Computed values

Crystal	Space group	Functional	Bulk modulus [GPa]
RbMgTlF4	I4mm, no. 107	DFT (PBEsol)	42
CoPt3Si8	Pm-3m, no. 221	DFT (PBEsol)	175
PdPtNi2	P4/mmm, no. 123	SevenNet-0 (machine-learned potential)	206
Hf2ZrTiO8	Cmmm, no. 65	DFT (PBEsol)	223
NaSrRhF6	P312, no. 149	DFT (PBEsol)	58
NaYW2O8	I-4, no. 82	PET-OMAD-S (machine-learned potential)	82
YSc2GaO	P4/mmm	SevenNet-l3i5 (machine-learned potential)	120
CaPbGa2O5	Cm	r2SCAN meta-GGA	133
MgIr2Ga	P4/mmm, no. 123	PET-OMat-S (machine-learned potential)	187
La2AuNi2	Immm, no. 71	PET-OMat-S (machine-learned potential)	70
In4PAs3	I-42m	r2SCAN meta-GGA	60
SrRhZn	P-6m2, no. 187	HSE06 hybrid DFT	59
SnPtGe	F-43m, no. 216	r2SCAN meta-GGA	117
RbAuICl	R3m, no. 160	SevenNet-0 (machine-learned potential)	6
SrAuO2	C2/m, no. 12	PET-OMAD-S (machine-learned potential)	89
MgCd2Zn5O8	P3m1	PET-OMat-S+D3(BJ) (machine-learned potential)	119